Crystal, Space group, System, Method, Remark, Surface formation energy [J m-2]
Hf4AlP, P4/mcc, "(101) surface, 8.2 Å film", PET-OMAD-S (machine-learned potential), -, 1.93
HfBi2FeO6(010) slab, P21/c, 12.0-Å-thick slab, r²SCAN+rVV10, doubtful: it includes the strain energy of another functional's geometry, 1.04
GaNb(101) slab, I41/amd, 10.7-Å-thick slab, LDA, doubtful: it includes the strain energy of another functional's geometry, 2.65
Ag2SnSe3, Imm2, "(010) surface, 12.6 Å film", r2SCAN, -, 0.21
Mo4Rh5Zn, P4/mmm, "(101) surface, 8.1 Å film", r2SCAN, -, 2.81
MgGa2GeN4, I-42m, "(100) surface, 4.6 Å film", PET-OMat-S (machine-learned potential), -, 2.77
Ru5W(10-10) slab, P-62m, 8.2-Å-thick slab, r²SCAN+rVV10, -, 3.84
AlIrFeNb(110) slab, F-43m, 8.6-Å-thick slab, r2SCAN, -, 2.17